Calculated properties

Task: estimate the optPBE-vdW result for AlAg2F5 in Immm.
Answer: formation energy per atom -2.46 eV/atom

Task: estimate the PBEsol result for InHg2AuTe4 in I-42m.
Answer: formation energy per atom -0.16 eV/atom

Task: estimate the LDA result for Ag2SiSe2Te in Cmc21.
Answer: formation energy per atom -0.13 eV/atom

Q: What does PBEsol give for Ir7V in Fm-3m?
A: The formation energy per atom is -0.23 eV/atom.

Task: estimate the MACE-MPA-0 (machine-learned potential) result for Ba4B2O6BrCl in P3m1.
Answer: formation energy per atom -2.88 eV/atom

Q: What does PBEsol give for Cd2SbI in I-42d?
A: The formation energy per atom is -0.25 eV/atom.

Q: What does r²SCAN give for ZnPd4La in Cmmm?
A: The formation energy per atom is -0.76 eV/atom.

Task: estimate the HSE06 result for MgHg3S2Se2 in Cmm2.
Answer: formation energy per atom -0.55 eV/atom

Q: What does rMS-RPBEl give for TiAg2Li2Se4 in C222?
A: The formation energy per atom is -0.71 eV/atom.

Q: What does r²SCAN give for Sc2MgO4 in Cmcm?
A: The formation energy per atom is -3.48 eV/atom.

Task: estimate the optB86b-vdW result for In5N2PSbAs in Cm (remark: doubtful: it includes the strain energy of another functional's geometry).
Answer: formation energy per atom 0.06 eV/atom

Task: estimate the PBEsol result for Al6AgSr in P4/mmm.
Answer: formation energy per atom -0.16 eV/atom

Q: What does HSE06 give for ZrTiSi in P4/nmm (remark: doubtful: it includes the strain energy of another functional's geometry)?
A: The formation energy per atom is -0.84 eV/atom.

Task: estimate the PET-MAD-S 1.6+D3(BJ) (machine-learned potential) result for Sr2SH2 in I4/mmm.
Answer: formation energy per atom -1.37 eV/atom

Task: estimate the r²SCAN result for Al3InAsSb3 in R3m.
Answer: formation energy per atom -0.31 eV/atom

Q: What does PBEsol give for Al3InP2Sb2 in Cmm2?
A: The formation energy per atom is -0.23 eV/atom.

Q: What does HSE06 give for NiCoMg4O6 in C2/m?
A: The formation energy per atom is -2.37 eV/atom.

Q: What does SevenNet-0 (machine-learned potential) give for MgGe2 in R-3m?
A: The formation energy per atom is -0.05 eV/atom.

Task: estimate the LDA result for ZrNi2Cu3 in P6/mmm.
Answer: formation energy per atom -0.20 eV/atom

Q: What does SOGGA give for NiCaSi2 in P63/mmc?
A: The formation energy per atom is -0.66 eV/atom.

Q: What does LDA give for Al2B2PAs3 in Cm (remark: doubtful: it includes the strain energy of another functional's geometry)?
A: The formation energy per atom is -0.08 eV/atom.

Q: What does TM give for Zr2Pt2Se7Te in P3m1 (remark: doubtful: it includes the strain energy of another functional's geometry)?
A: The formation energy per atom is -0.87 eV/atom.

Q: What does r²SCAN give for Al2In4NP5 in Pm?
A: The formation energy per atom is -0.38 eV/atom.

Task: estimate the PBEsol result for Hg3ZnS2Se2 in C2.
Answer: formation energy per atom -0.33 eV/atom